First-principles data

crystal & space group & system & method & remark & surface formation energy [J/m²] \\
\hline
Cs2Ba2Zn3P4 & P-3m1 & (11-22) surface & r2SCAN & - & 0.36 \\
rhombohedral Tl3SbS3 & R3m & (0001) surface plane & r2SCAN+rVV10 & - & 0.32 \\
Hf2V2O9 & Cmce & (100) surface & r2SCAN & - & 0.47 \\
hexagonal La3Mg3Ni2Ga & P-62m & (10-11) surface plane, non-spin-polarized & PBEsol & - & 1.01 \\
Cu2O3 & Fdd2 & (111) surface & r2SCAN+U+rVV10 & - & 1.14 \\
Zn7MnV16O48 & C2/m & (110) surface & r2SCAN & perhaps lowered by a distortion & 0.88 \\
monoclinic K2SbOF5 & C2/m & (111) surface plane & r2SCAN+rVV10 & - & 0.30 \\
tetragonal TaNi5Te2 & I4/mmm & (001) surface plane, non-spin-polarized & r2SCAN & - & 0.09 \\